Calculated properties

bare NiSi(010), in the setting Pnma, whose b is the shortest axis, Cl atom (bonded to Mo, and to Si of the surface; one of 2 alike) of intact adsorbed MoOCl4, coverage 0.89 per nm² by r2SCAN+rVV10 (remark: the thin slab distorts; the surface is metastable, as it has a lower form; at best metastable, as a reacted form is lower) → Cl–Mo bond length 2.65 Å, d(Cl–Si_surf) 2.19 Å, z − z(top heavy atom of the adsorbate-free surface) 2.1 Å
0.5 ML O(3-fold hollow)/Mo(110)-(2×1), Cl atom (in Cl3MoO; bonded to Mo, and to Mo of the surface; one of 2 alike) of reacted MoOCl4 (split into Cl3MoO (on Mo and O) and Cl (on Mo)), adsorption density 0.89 nm⁻² by r2SCAN+rVV10 (remark: other products may be lower) → Cl–Mo bond length 2.45 Å, d(Cl–Mo_surf) 2.58 Å, z − z(top heavy atom of the adsorbate-free surface) 1.4 Å
clean bixbyite In₂O₃(111) surface, Cl atom (in ClMoO2; bonded to Mo) of the adsorbed product of the step MoO2Cl2 → MoO2Cl* + Cl*, adsorption density 0.56 nm⁻² by r2SCAN+rVV10 (remark: the product may have lower forms) → Cl–Mo bond length 2.25 Å, z − z(top heavy atom of the adsorbate-free surface) 3.8 Å
TiN(111) with a complete O monolayer at the would-be N positions and 1/3 ML of H bound to O, Cl atom (bonded to Mo; one of 2 alike) of intact adsorbed MoOCl4, adsorption density 1.08 nm⁻² by r2SCAN+rVV10 (remark: an idealized termination; a bond of the surface opens) → Cl–Mo bond length 2.29 Å, z − z(top heavy atom of the adsorbate-free surface) 4.1 Å
clean (110)-oriented RuAl surface, Cl atom (in Cl3MoO; bonded to Mo, and to Ru of the surface) of reacted MoOCl4 (split into Cl3MoO (on Al and Ru) and Cl (on Al and Ru)), adsorption density 1.00 nm⁻² by r2SCAN+rVV10 (remark: other products may be lower) → Cl–Mo bond length 2.36 Å, d(Cl–Ru_surf) 2.40 Å, z − z(top heavy atom of the adsorbate-free surface) 2.5 Å
amorphous HfO₂ with a surface OH density of 6.7 nm⁻², Cl atom (bonded to Mo, and to Hf of the surface; accepting an H bond from O) of intact adsorbed MoOCl4, adsorption density 0.84 nm⁻² by r2SCAN+rVV10 (remark: one small patch, and a learned potential made the glass; at best metastable, as a reacted form is lower; a bond of the surface opens) → Cl–Mo bond length 2.57 Å, d(Cl–Hf_surf) 2.86 Å, H-bond distance as acceptor, measured to the H on the donor O 2.35 Å, z − z(top heavy atom of the adsorbate-free surface) -0.9 Å
bare Ru(0001), Cl atom (in Cl4Mo; bonded to Mo, and to Ru of the surface; one of 2 alike) of the adsorbed product of the step MoCl5 → MoCl4* + Cl*, coverage 0.99 per nm² by r2SCAN+rVV10 (remark: the product may have lower forms) → Cl–Mo bond length 2.43 Å, d(Cl–Ru_surf) 2.51 Å, z − z(top heavy atom of the adsorbate-free surface) 2.5 Å